First-principles data

rhombohedral Sr$_{2}$Eu(AsO$_{4}$)$_{2}$ in R$\bar{3}$m | r²SCAN | R(450 nm) 10 % | R(550 nm) 10 % | R(633 nm) 9 % | R(650 nm) 9 %
tetragonal Ba$_{2}$TmO$_{3}$Cl in P4/nmm | r²SCAN | formation energy -3.32 eV atom⁻¹
tetragonal Rb$_{3}$PdF$_{5}$ in P4/mbm | r²SCAN | volume 19.6 Å^3/atom
Li2Pd3B in P4332 | r²SCAN | R(450 nm) 56 % | R(550 nm) 55 % | R(633 nm) 53 % | R(650 nm) 53 %
tetragonal SrAl$_{8}$ in I4/mmm | r²SCAN | principal EFG component V$_{zz}$ at the Sr site -2.14 ×10²¹ V/m² | (V$_{xx}$ − V$_{yy}$)/V$_{zz}$ at the Sr site 0.00 | Sr quadrupolar coupling magnitude 15.8 MHz | highest-frequency Sr NQR line 2.63 MHz
monoclinic Au$_{3}$Ge$_{2}$Sb$_{2}$ in C2/m | r²SCAN | R(450 nm) 65 % | R(550 nm) 69 % | R(633 nm) 69 % | R(650 nm) 69 %
orthorhombic potassium pentafluorotellurate in Pbcm | r²SCAN | elastic constant C$_{44}$ 15.5 GPa | elastic constant C$_{55}$ 13.8 GPa | elastic constant C$_{66}$ 6.5 GPa
cubic Cs$_{3}$Cd$_{4}$F$_{12}$ in Im$\bar{3}$m | r²SCAN | real dielectric function ε$_{1}$(633 nm) 1.4 | absorptive part ε$_{2}$ of the complex permittivity for 633 nm light 0.05